Compound, Space group, Method, Elastic stiffness constant C33 [GPa], Elastic stiffness constant C44 [GPa], VRH Poisson's ratio, vL (polycrystal) [km s⁻¹], vt (polycrystal) [km s⁻¹], Debye temperature (elastic) [K]
ZnLi2SiTe4, "I-42m, tetragonal", PBEsol, 42.35, 8.73, 0.343, 3.223, 1.575, 172.9